SrLa<sub>3</sub>Hf<sub>2</sub>Ru<sub>2</sub>O<sub>12</sub> (P1, No. 1), neutral oxygen vacancy, oxygen-rich environment | r²SCAN | energy of formation 5.12 eV
AgCd<sub>2</sub>InS<sub>4</sub> (silver cadmium indium sulfide) (Cmmm, No. 65), neutral silver vacancy, silver-rich environment | r2SCAN+rVV10 | energy of formation 0.46 eV
KSr<sub>4</sub>SiS<sub>4</sub> (Pban, No. 50), neutral sulfur vacancy, sulfur-rich environment | r²SCAN | energy of formation 5.19 eV
LiTlBr<sub>4</sub> (lithium thallium bromide) (P2<sub>1</sub>/c, No. 14), neutral thallium vacancy, thallium-rich environment | r2SCAN+rVV10 | energy of formation 3.46 eV
2H delafossite AgAlO<sub>2</sub>, neutral oxygen vacancy, oxygen-rich environment | GGA-PBEsol | energy of formation 4.71 eV
Rb<sub>2</sub>Pd<sub>3</sub>Se<sub>4</sub> (rubidium palladium selenide) (Fmmm, No. 69), neutral selenium vacancy, selenium-rich environment | r²SCAN | energy of formation 2.22 eV
Ba-Pd-Pt compound BaPdPt<sub>2</sub> (P6<sub>3</sub>/mmc, No. 194), neutral palladium vacancy, palladium-rich environment | r²SCAN | energy of formation 0.18 eV
fergusonite LuTaO<sub>4</sub> (C2/c, No. 15), neutral tantalum vacancy, tantalum-rich environment | r²SCAN | energy of formation 14.42 eV